DFT results

Calculations on a 2D sheet of monoclinic ordered W0.6Mo0.4S2 (Cm) (1-layer-thick film) with r2SCAN+D3(BJ) yield an EA of 4.16 eV. With GAM, we obtain for a (001) thin film of HfSnO4 (around 10 Å in thickness, indices relative to the ordered structure's axes, outermost O exchanged for S) an EA of 5.50 eV. With HSE06 hybrid DFT, we obtain for the (0001) surface of La2O3 (R-3c) (5.1 Å film) an EA of 0.81 eV. Experimentally, La2O3 (P-3m1) has an electron affinity of 1.9 eV. With HLE16, we obtain for a (010)-oriented rhombohedral ordered Cd0.8Hg0.2S0.6Se0.4 surface (R3m) (film thickness 8.4 Å) an EA of 5.09 eV. Calculations on a (100)-oriented tetragonal BeCN2 surface (I-4m2) (film thickness 5.9 Å) with DFT (PBEsol) yield an EA of 2.09 eV. Calculations on a 2D sheet of trigonal Mn2CoO6 (P-31m) (1-layer-thick film) with HSE03 yield an EA of 6.85 eV. With HISS, we obtain for a 2D sheet of Y2CI2 an EA of 4.39 eV. With WC, we obtain for a (311)-oriented α-CaF2 surface (film thickness 11.5 Å) an EA of 1.44 eV.